Simulation summary

We ran PBE0 on RbClO₃ (space group R3m) (remark: the highest polar mode's) and found that its TO(Γ) frequency is 1003 cm⁻¹.

We ran PBE+D3 on 2H-WSe₂ (space group P6₃/mmc) (remark: the highest polar mode's) and found that its TO(Γ) frequency is 302 cm⁻¹.

We ran r2SCAN+rVV10 on scheelite SrWO₄ (remark: the highest polar mode's) and found that its TO(Γ) frequency is 810 cm⁻¹.

In experiments on SrSe (Fm-3m), the zone-centre TO phonon is 141 cm⁻¹. We ran optB86b-vdW on rock-salt SrSe (space group Fm3̄m) and found that its TO(Γ) frequency is 138 cm⁻¹.

We ran DFT-LDA on scheelite-type SrMoO₄ (remark: the highest polar mode's) and found that its TO(Γ) frequency is 816 cm⁻¹.

In experiments on CsCl (Pm-3m), the zone-centre TO phonon is 99 cm⁻¹ (infrared reflectivity oscillator fit). We ran revPBE on α-CsCl (space group Pm3̄m) and found that its TO(Γ) frequency is 51.8 cm⁻¹.

We ran revPBE on K₂SO₄ (space group Pnma) (remark: the highest polar mode's) and found that its TO(Γ) frequency is 1080 cm⁻¹.

We ran PBE+D3 on Bi₂MnTe₄ (space group R3̄m) (remark: D3 may have made this false; the highest polar mode's) and found that its TO(Γ) frequency is 151 cm⁻¹.

In experiments on GaAs (F-43m), the zone-centre TO phonon is 8.06 THz (cubic). When GaAs is calculated with revPBE, the TO(Γ) frequency is 246 cm⁻¹.

We ran BLYP on delafossite LaCuO₂ (space group R3̄m) (remark: the highest polar mode's) and found that its TO(Γ) frequency is 564 cm⁻¹.

In experiments on BaSe (Fm-3m), the zone-centre TO phonon is 100 cm⁻¹. We ran AM05 on rock-salt BaSe (space group Fm-3m) and found that its TO(Γ) frequency is 101 cm⁻¹.

As measured, SrO (Fm-3m) has a zone-centre TO phonon of 7.02 THz, or 234 cm⁻¹ (rock salt, 300 K, inelastic neutron scattering). When rock-salt SrO (space group Fm3̄m) is calculated with PBE+D3, the TO(Γ) frequency is 205 cm⁻¹.